- isolated slab with 6 metal-atom layers built from bulk P21/c Hf0.5Zr0.5O2 in the (001) orientation, Hf–Zr plane-alternated film, 2×1 periodicity, bare, 2 Sm_Hf and 1 V_O per cell of area 53 Å², dopants in the second cation layer on the lower-vacuum-level side of the undoped film: LDA on r2SCAN+rVV10 geometries (remark: the same calculation in r2SCAN+rVV10 missed its lab check; includes a rearrangement of a face with the dopants in the middle) dopant segregation energy referenced to the mid-film site, negative when segregation is favored 0.031 eV per Sm
- isolated slab with 6 metal-atom layers built from bulk P21/c HfO2 in the (-111) orientation, unpassivated, 44 Å² cell containing 2 Sm_Hf and 1 oxygen vacancy, dopants in the second cation layer from the surface: one-shot HSE06 on r2SCAN+rVV10 orbitals and geometries (remark: the same calculation in r2SCAN+rVV10 missed its lab check; includes a move of the O vacancy to the surface) dopant segregation energy referenced to the mid-film site, negative when segregation is favored -0.472 eV per Sm